[r2SCAN+rVV10 with HSE06 band edges] ordered SiSe₀.₅S₁.₅ (space group Cm), S vacancy, Wyckoff position 2a at (0.89, 0, 0.1), chemical potentials most favourable to the defect: formation energy with Fermi level in mid gap = 1.55 eV